First-principles data

* TiIr2Ga (I4/mmm): HSE06 hybrid DFT density of states within about 0.4 eV of the Fermi level 0.196 states/eV per atom, shear modulus (Hill average) 130.5 GPa, Young's modulus (Hill average) 335.6 GPa, Poisson's ratio (Hill average) 0.285, longitudinal speed of sound in a polycrystal 5.443 km/s, transverse speed of sound in a polycrystal 2.982 km/s
* CsRbHgSn (Amm2), neutral Cs-on-Rb antisite, 32-atom cell, from the pure elements: r2SCAN meta-GGA defect formation energy -0.1 eV
* HfAs (Cmcm), (001) facet, 10.9 Å thick film: optB86b-vdW work function 3.4 eV
* Tl2ZrBr6 (C2/m): DFT (PBEsol) volume 32 Å³/atom
* Zr2Ti3RuN6 (C2/m), (010) facet, 9.2 Å thick film: SG4 density of states within about 0.2 eV of the Fermi level 0.719 states/eV per atom
* ZnP2O4H4 (Pmma), Cl_O defect (2-fold site), 1 of 16 replaced: optB88-vdW net spin moment of the cell 1 μB, largest spin moment on one atom 0.175 μB
* Ta2Ru5Co (P4/mmm): SevenNet-l3i5 (machine-learned potential) bulk modulus 274 GPa
* ScCu2Al3 (P6/mmm): DFT-LDA (remark: doubtful: it includes the strain energy of another functional's geometry) energy of formation -0.4 eV/atom